Calculations on an H that isn't a hydroxyl's at an O vacancy holding one H (charge 0; with one electron trapped on metals) in amorphous indium gallium zinc oxide with an atomic ratio of In:Ga:Zn = 2:3:1 with LAK on r2SCAN geometries (remark: not checked against measurements; a learned potential made the glass; such forms are almost never the stable ones; some sites may ionize in a larger cell; some sites aren't minima in HSE06; some sites have a separate and much higher structure than the next lower charge's) yield a ¹H isotropic hyperfine coupling a_iso averaged over 22 sites of 70 MHz, a ¹H isotropic hyperfine coupling a_iso (lowest of 22 sites) of 4.0 MHz, a highest ¹H isotropic hyperfine coupling A_iso among 22 sites of 340 MHz, a ¹H isotropic hyperfine coupling (A_iso) scatter (1σ, N = 22 sites) of 89 MHz, an A_iso, ¹H (mean, 5 sites bonded to 1 Ga) of 28 MHz and an A_iso, ¹H (mean, 3 sites bonded to 2 In) of 152 MHz. With HSE06 on r2SCAN geometries, we obtain for an H atom (neighbours Ga at 1.61 Å (which has 5 O); nearest O at 2.61 and 2.73 Å) at an O vacancy holding one H (charge 0; as H on metal; the missing O was bonded to 3 Ga; nearest metals Ga at 2.1 Å, Ga at 2.3 Å, Ga at 2.5 Å, Ga at 3.2 Å and In at 3.4 Å) in amorphous In-Ga-O with In:Ga = 1:5 (remark: not checked against measurements; a learned potential made the glass; this form is never the stable one in HSE06) a ¹H isotropic hyperfine coupling constant of 2.7 MHz, an A_min(¹H) (hyperfine principal value of smallest magnitude) of 1.7 MHz, a ¹H hyperfine interaction along the principal axis of second-strongest coupling of 1.7 MHz and a ¹H HFCC (largest-magnitude principal component) of 4.7 MHz.